First-principles data

formula & space group & system & functional & remark & result \\
\hline
SiHCl3 adsorbed on AlN(0001), with NH2 on three in four of the top Al atoms and NH3 on the rest & - & coverage 1.00 per nm², intact & r2SCAN+rVV10 & the slab has an unscreened polarization field & shortest nonbonded Cl···H distance between adsorbate Cl and surface H 2.84 Å; largest-magnitude change in Si-Cl bond length on adsorption (signed) 0.005 Å; largest-magnitude change in Si-H bond length on adsorption (signed) 0.000 Å \\
Co segregated at the fcc Ir Σ5 (210)[001] symmetric tilt GB & - & with 1.21 solute atoms per square nanometre & r²SCAN & this method missed its lab check & impurity segregation energy at its preferred segregation site, relative to its preferred site in bulk iridium (negative if bound) -0.21 eV \\
hydroxylated α-cristobalite SiO$_2$(101) (single silanols, 4.9 OH/nm²) & - & surface O atom (bonded to H and Si, and to Ta of the adsorbate; donating an H bond to O; 0.1 Å below the adsorbate-free surface's top heavy atom) beside the adsorbed product of the step O-H* + TaCl5 → O-TaCl4* + HCl, adsorbed at a surface density of 0.61 × 10¹⁴ per cm² & r2SCAN+rVV10 & the product may have lower forms & d(O–H) 0.98 Å; d(O–Si) 1.68 Å; O–Ta bond length to the adsorbate 2.34 Å; H···acceptor distance of the hydrogen bond donated to O 2.11 Å \\
N-vacancy defect near the interface of pseudomorphically strained Al$_{0.25}$Ga$_{0.75}$N on GaN(0001) & - & in Al$_{0.25}$Ga$_{0.75}$N, 1.0 Å from interface 1 (GaN (0001), Ga face, against Al$_{0.25}$Ga$_{0.75}$N), 4 Ga neighbours & HSE06 & one site in one model & spin-only total magnetic moment of the supercell, charge state +3 0.00 μ_B; minimum Ga–Ga distance across the vacancy (q = +3) 3.86 Å \\
the (43-73) twin boundary in hcp Ru & - & - & r²SCAN & this method missed its lab check; a lower structure may exist & GBE 2.023 J/m^2; area-normalised excess volume 0.23 Å \\
gaseous [InI3]2 & - & name: indium triiodide dimer & binary-encounter-Bethe (BEB) theory on Hartree-Fock orbitals with an ωB97M-V threshold & not checked against measurements & total ionization cross section at an incident electron energy of 70 eV 35.3 Å²; total ionization cross section at an incident electron energy of 100 eV 32.7 Å²; total ionization cross section at an incident electron energy of 200 eV 24.4 Å²; total ionization cross section at an incident electron energy of 500 eV 13.9 Å²; total ionization cross section at an incident electron energy of 1000 eV 8.32 Å² \\
InGaZnO$_4$ (amorphous, quench rate = 3 K/ps) & - & O atom (bonded to 3 In at 1.99 to 2.15 Å), defect-free, melt-quenched sample 8 & HSE06 on r2SCAN geometries & such values missed their lab check; a learned potential made the glass & ¹⁷O quadrupole coupling constant (C_Q) 5.01 MHz \\
β-silicon nitride & P6$_3$/m, No. 176 & Ti$_\text{i}$, spin-3/2 center with charge +1 and roughly S$_6$ symmetry & HSE06 & - & total net spin on nitrogen atoms 0.38 electrons; total net spin on silicon atoms 0.24 electrons; total net spin on titanium atoms 2.38 electrons \\
otherwise clean Si(001)-2×1, with one Ge atom just under the site & - & reaction BH2* → BH* + H* (decomposition of an adsorbed fragment; the group's H moves to a surface Si atom that is three or more bonds from its site, and its B atom bonds to a surface Si atom that is two bonds from its site) at the two atoms of one dimer (Si-BH2 and Si-H), 2.36 nm² cell & transition-state theory on RPBE//r2SCAN+rVV10 & r2SCAN+rVV10 missed its lab check on barriers; a spin crossing wasn't calculated; a structure isn't fully relaxed; the path was followed in a higher electronic state; the surface rearranged as it relaxed & log10 of the rate coefficient for crossing the barrier, in s⁻¹, at 400 °C -0.1; log10 of the rate coefficient for crossing the barrier, in s⁻¹, at 600 °C 3.1; log10 of the rate coefficient for crossing the barrier, in s⁻¹, at 800 °C 5.1; log10 of the rate coefficient for crossing the barrier, in s⁻¹, at 1000 °C 6.5 \\
loss of one F atom from adsorbed CF$_3$ to the Co(0001) surface, leaving CF$_2$* and F* & - & - & harmonic transition-state theory on rev-vdW-DF2 & this method missed its lab check on barriers & log10 k$_f$(200 °C) in s⁻¹ 10.9; log10 k$_f$(300 °C) in s⁻¹ 11.2; log10 k$_f$(400 °C) in s⁻¹ 11.5; log10 of the reverse rate constant in s⁻¹ at 300 °C, per site at unit coverages 5.3 \\
Ta_4 on clean Si(100)-p(2×2) with buckled dimers & - & most stable structure located, not reacted with the substrate & rev-vdW-DF2 & the same calculation in r2SCAN+rVV10 missed its lab check; an atom lies within the surface; rests on an intact structure that is metastable against reacting with the surface; the flat form isn't level & fragmentation energy into adsorbed clusters of 2 and 2 atoms 3.00 eV \\
polar Pca2₁ phase of HfO$_2$ with 3.12 cat.% Ca and compensating vacancies on 1.56% of O sites & - & mechanically free, single Hf$_{31}$CaO$_{63}$ SQS, monodomain, long axis as 1, polarization as 3, sign of P taken from the fluorite reference & r2SCAN+rVV10 & not checked against measurements & piezoelectric strain constant d$_{33}$ -1.9 pm/V; piezoelectric strain constant d$_{31}$ -2.0 pm/V; piezoelectric strain constant d$_{32}$ -2.2 pm/V; piezoelectric strain constant d$_{15}$ -2.2 pm/V; piezoelectric strain constant d$_{24}$ 6.2 pm/V; d$_{33}$,f of a substrate-clamped film along the c axis -3.27 pm/V \\
Co(acac)2 adsorbed on Al/Co-terminated CoAl(110) & - & acac: acetylacetonate & rev-vdW-DF2 & this method missed its lab check & E$_{ads}$ (negative if bound) -2.74 eV; formation energy w.r.t. Co(s) + CH$_4$(g) + H$_2$O(g) + H$_2$(g) 8.64 eV \\
the reaction HCl* → Cl* + H* on Si-terminated C54-TiSi2(111) precovered with 7.3 Cl per nm² & - & 1.36 nm² cell & harmonic transition-state theory on optB88-vdW//rev-vdW-DF2 & the same calculation in rev-vdW-DF2 missed its lab check on clean surfaces' barriers; the surface itself rearranges; the layer rearranges into a lower form than its reference; the layer has a lower arrangement that the search missed; counts from the reactant's rearranged layer; the top may be too high, as its layer is in a higher form than the reactant's; may include a further rebuilding of the surface & log10 k$_f$(200 °C) in s⁻¹ 8.9; log10 k$_f$(300 °C) in s⁻¹ 9.4; log10 k$_f$(400 °C) in s⁻¹ 9.7 \\
monoclinic hafnium oxide & P2$_1$/c, No. 14 & Mo$_\text{i}$, spin magnetic moments of 0 and 1 μB in charge states +6 and +5, respectively & r²SCAN & an unsure charge correction; one charge would lose its carrier to a band; such values missed their lab check & E$_{rel}$ (q = +6, from the q = +5 geometry) 0.74 eV; dimensionless Huang–Rhys coupling constant S for the defect relaxing in charge state +6 from its charge +5 geometry 18; ħω_eff, charge state q = +6, along the +6/+5 configuration coordinate 31 meV; E$_{rel}$ (q = +5, from the q = +6 geometry) 0.83 eV; dimensionless Huang–Rhys coupling constant S for the defect relaxing in charge state +5 from its charge +6 geometry 20; ħω_eff, charge state q = +5, along the +6/+5 configuration coordinate 33 meV \\
hexagonal molybdenum monocarbide & P-6m2, No. 187 & Cu$_\text{Mo}$, rich conditions defined by equilibrium with the elemental solids or by vacancy formation energies falling to zero, other intermetallic or compound phases disregarded & PBEsol on r2SCAN geometries & not checked against measurements & dissolution energy of Cu from bulk Cu (Mo-rich) 4.16 eV; dissolution energy of Cu from bulk Cu (C-rich) 3.71 eV \\
La-doped anatase TiO$_2$ with 4 La substituting for Ti and 2 oxygen vacancies per 8 formula units & - & lowest-energy configuration found, zero stress & PBEsol & the same calculation in r2SCAN+rVV10 missed its lab check; the rutile cell is probably only metastable; the rutile cell is partly reconstructed; the anatase cell is probably only metastable; the anatase cell is partly reconstructed; these methods wrongly put other TiO2 phases below rutile & energy difference ΔE relative to the rutile structure -245.4 meV per formula unit \\
decomposition of chemisorbed or physisorbed AlH$_3$ to surface-bound AlH$_2$ and H on Al/Ni-terminated NiAl(110) & - & - & harmonic transition-state theory on optB88-vdW//rev-vdW-DF2 & the same calculation in rev-vdW-DF2 missed its lab check on barriers & log10 k$_f$(200 °C) in s⁻¹ 12.9; log10 k$_f$(300 °C) in s⁻¹ 13.1; log10 k$_f$(400 °C) in s⁻¹ 13.1; log10 of the reverse rate constant in s⁻¹ at 300 °C, per site at unit coverages 11.4; common logarithm of the reaction probability per molecule striking the surface from the gas at 300 °C 0.0 \\
3-atom Sn nanocluster on the hydroxylated α-Al$_2$O$_3$(0001) surface carrying 15.3 bridging OH per nm² & - & most stable structure located, not reacted with the substrate & rev-vdW-DF2 & the same calculation in r2SCAN+rVV10 missed its lab check & energy gain per atom on clustering of isolated adatoms (positive if clustering is favorable) 0.95 eV; binding energy of one atom to the rest of the adsorbed cluster, relative to an isolated adatom (positive if bound) 1.19 eV \\
tetragonal dititanium nitride & P4$_2$/mnm, No. 136 & Co$_\text{N}$ & RPBE on r2SCAN geometries & not checked against measurements & dissolution energy of Co with bulk Co and N$_2$ as reference states 5.32 eV \\
the gas-phase dissociative electron attachment e⁻ + GeCl2(OH)2 → GeCl(OH)2 + Cl⁻ & - & - & ωB97M-V//ωB97X-D3(BJ) & not checked against measurements & thermochemical onset at 0 K 0.38 eV \\
Σ9 (221)[1-10] symmetric tilt grain boundary in L12 Al3Sc & - & - & RPBE & not checked against measurements & grain boundary formation energy 0.778 J/m^2 \\
Lu-doped zinc-blende AlN (50% of cations replaced) & - & relaxed lattice parameters and positions (zero stress), one Al$_{24}$Lu$_{24}$N$_{48}$ SQS, no configurational averaging & HSE06 on r2SCAN+rVV10 geometries & not checked against measurements & ΔE relative to wurtzite 151.8 meV per formula unit \\
hexagonal lanthanum oxide & - & Zn$_\text{La}$, spin magnetic moments of 0 and 1 μB in charge states -1 and -2, respectively & r²SCAN & one charge is never the lowest (negative U); one vibration describes it poorly; the host also self-traps holes; such values missed their lab check & PL FWHM (0 K, hole capture, initial charge -2) 0.44 eV \\
amorphous In-Ga-Zn-O (In:Ga:Zn = 1:1:4) & - & O atom (bonded to 2 In and 2 Zn at 2.02 to 2.26 Å), defect-free, melt-quenched sample 1 & HSE06 on r2SCAN geometries & such values missed their lab check; a learned potential made the glass & ¹⁷O quadrupole coupling constant (C_Q) 4.28 MHz \\
dissociative ionization of gaseous GeH$_2$I$_2$ into GeH$_2$I + I⁺ + 2 e⁻ by electron impact & - & - & r2SCAN-D4//ωB97X-D3(BJ) & not checked against measurements & thermochemical onset at 0 K 13.03 eV \\
cubic dirhodium phosphide & Fm-3m, No. 225 & DFT-r2SCAN optimised crystal structure & r2SCAN + Boltzmann transport with a constant relaxation time & this method missed its lab check on Hall coefficients for a constant mean free path & weak-field ordinary Hall coefficient at 295 K 1.90 ×10⁻¹⁰ m³/C \\
cubic indium phosphide & F-43m, No. 216 & 30° Shockley partial dislocation, Burgers vector 1/6⟨112⟩, line along ⟨110⟩, glide plane (111), core structure: glide set, unreconstructed, dipole array with cores 20 Å apart & r²SCAN & the same calculation in HSE06 missed its lab check; the cell has little or no gap, so it may not be converged; bands overlap or are partly filled & highest occupied electronic state of the two cores, referenced to the bulk valence band edge (bulk E$_g$ = 1.03 eV) 0.64 eV; lowest empty electronic level of the two cores, referenced to the bulk E$_v$ (E$_g$,bulk = 1.03 eV) 0.62 eV \\
Co(CO)$_3$(NO) adsorbed on the clean Rh(111) surface & - & coverage 1.01 per nm², reacted: split into CoC2NO3 (on Rh) and CO (on Rh), 1 Co-C bond opened & r2SCAN+rVV10 & this method missed its lab check; other products may be lower & reactive adsorption energy E$_{ads}$ vs. gas-phase adsorbate (more negative = stronger binding) -4.19 eV \\
AlN (wurtzite), In content 33.3% of cation sites & - & cell and ions relaxed to zero stress, one Al$_{32}$In$_{16}$N$_{48}$ SQS cell, single ferroelectric domain & r2SCAN+rVV10 & not checked against measurements & piezoelectric coefficient e$_{33}$ 1.31 C/m2; piezoelectric coefficient e$_{31}$ -0.60 C/m2; piezoelectric coefficient e$_{15}$ -0.39 C/m2; e31,f -1.01 C/m2 \\
gas-phase dissociative electron attachment e⁻ + AlMe2(NCO) → AlMe(NCO)⁻ + CH3 & - & - & PBE0-D3(BJ)//ωB97X-D3(BJ) & not checked against measurements & thermochemical onset at 0 K 1.99 eV \\
InCp adsorbed on bare Cu(111) & - & undissociated, 1.14 molecules/nm² & rev-vdW-DF2 & the same calculation in r2SCAN+rVV10 missed its lab check & adsorption energy E$_{ads}$ (negative = exothermic) -1.12 eV \\